{"compound": "MgWFe4", "space_group": "F-43m", "method": "DFT (r2SCAN)", "volume [Å³/atom]": 13.1}
{"compound": "Cs3FeSe3", "space_group": "Cmce", "method": "r2SCAN+rVV10", "mean Bader charge (Cs) [e]": 0.77, "mean Bader charge (Fe) [e]": 1.03, "mean Bader charge (Se) [e]": -1.12}
{"compound": "La3Au4Zn4", "space_group": "Immm", "method": "DFT (r2SCAN)", "mean Bader charge (La) [e]": 1.54, "mean Bader charge (Au) [e]": -1.26, "mean Bader charge (Zn) [e]": 0.10}
{"compound": "YCo3O6", "space_group": "C2/m", "method": "hybrid DFT (HSE06)", "theoretical least direct gap [eV]": 4.24, "theoretical band gap with spin-orbit coupling [eV]": 4.15}